Q: What does DFT-HSE06 give for monoclinic Sr₆Sb₃P (space group P2₁/c, #14)?
A: The calculated band gap is 1.41 eV.

Task: estimate the r²SCAN+rVV10 result for Cs2Hg2CrBr4 (space group I4/mmm).
Answer: distance to the next valence band of its spin 0.39 eV

Q: What does r²SCAN+SOC give for CsLiCaCl4 (space group P21/m)?
A: The r2SCAN gap with the coupling is 5.86 eV.

Task: estimate the DFT-HSE06 result for triclinic RbSbH₂Cl₈ (space group P1̄, #2).
Answer: calculated least direct gap 3.59 eV, calculated band gap with spin-orbit coupling 3.39 eV and calculated least direct gap with spin-orbit coupling 3.58 eV

Q: What does DFT-r2SCAN give for monoclinic Mg₄AgSn (space group C2/c, #15)?
A: The permittivity at 633 nm (ε1) is -22 and the permittivity at 633 nm (ε2) is 27.

Q: What does DFT-r2SCAN give for tetragonal Ti₂PtCu₂AuZn₂ (space group P4̄m2, #115)?
A: The permittivity at 633 nm (ε1) is 0.61 and the permittivity at 633 nm (ε2) is 18.

Q: What does r²SCAN+rVV10 give for monoclinic Ac₂CdCl₈ (space group C2/m, #12)?
A: The mean electron effective mass is 0.99 electron masses.

Task: estimate the DFT-r2SCAN result for orthorhombic Sc₃MgAl (space group Cmcm, #63).
Answer: field gradient Vzz (Mg) -0.26 ×10²¹ V/m², field gradient's asymmetry (Mg) 0.02, quadrupole coupling size (Mg) 1.26 MHz, highest NQR line (Mg) 0.377 MHz, field gradient Vzz (Al) 0.18 ×10²¹ V/m² and field gradient's asymmetry (Al) 0.24